Simulation summary

DFT-HSE06 predicts that Nb2GaAl3 in R-3m has an energy of formation of -0.32 eV per atom. OFR2 gives WNbCN in Pmma an energy of formation of -0.57 eV per atom. r2SCAN-L gives Ag8Ge in I4/mmm (remark: doubtful: it includes the strain energy of another functional's geometry) an energy of formation of 0.06 eV per atom. DFT-r2SCAN predicts that Hg3SbS4 in P-43m has an energy of formation of -0.02 eV per atom. MS2 predicts that HfPdZn4 in P6/mmm (remark: doubtful: it includes the strain energy of another functional's geometry) has an energy of formation of -0.34 eV per atom. r2SCAN+D3(BJ) predicts that Rb2LiSb in F-43m has an energy of formation of -0.48 eV per atom. N12 predicts that BeHgS2 in Cm has an energy of formation of -0.45 eV per atom. PET-MAD-S 1.6 (machine-learned potential) gives Ag2SiSeTe2 in Cmc21 an energy of formation of -0.15 eV per atom. MACE-MPA-0 (machine-learned potential) gives RbErTe2 in R-3m an energy of formation of -1.40 eV per atom. DFT-r2SCAN predicts that ordered GaP0.75Sb0.25 in R3m has an energy of formation of -0.39 eV per atom. DFT (LDA) gives BaSrBiVO6 in R3 an energy of formation of -2.69 eV per atom. r2SCAN-L gives YCO3F in P-62m an energy of formation of -2.78 eV per atom. DFT-HSE06 predicts that YAlTe2 in Pm has an energy of formation of -1.10 eV per atom. PET-MAD-S 1.6 (machine-learned potential) predicts that PtAg2Zn3 in P4/mmm has an energy of formation of -0.25 eV per atom. DFT-HSE06 gives Zr4AsN2S in P-6m2 (remark: doubtful: it includes the strain energy of another functional's geometry) an energy of formation of -1.63 eV per atom. DFT-r2SCAN gives ZrTiRh in P4/nmm an energy of formation of -0.60 eV per atom.